## tetragonal MgSe2Zn (P-4m2), iridium dopant on a zinc site, an ordered alloy, in the growth that favours it most, with chemical potentials relative to the elements of 0 eV for Ir and -1.04 eV for Zn
r2SCAN+rVV10 with HSE06 band edges results
remark: not checked against measurements
formation energy with Fermi level at valence band top (charge +2): 1.34 eV
formation energy with Fermi level at valence band top (charge +1): 1.73 eV
formation energy with Fermi level at valence band top (charge 0): 2.79 eV
formation energy with Fermi level at valence band top (charge -1): 5.18 eV
formation energy with Fermi level at valence band top (charge -2): 8.13 eV
formation energy with Fermi level in mid gap: 2.79 eV

## cubic AlGa3P4 (P-43m), rhodium dopant on an aluminum site, an ordered alloy, in the growth that favours it most, with chemical potentials relative to the elements of -1.3 eV for Rh and -1.03 eV for Al
r2SCAN with HSE06 band edges results
remark: a lower state may be missing; not checked against measurements
formation energy with Fermi level at valence band top (charge +1): 1.68 eV
formation energy with Fermi level at valence band top (charge 0): 2.69 eV

## Si2CN4 (Aea2), Pd on C's site, with the pure elements as reservoirs
HSE06 results
remark: a hybrid suits this metal reservoir poorly; not checked against measurements
formation energy with Fermi level at valence band top (charge -2): 12.38 eV
formation energy with Fermi level at valence band top (charge -3): 16.48 eV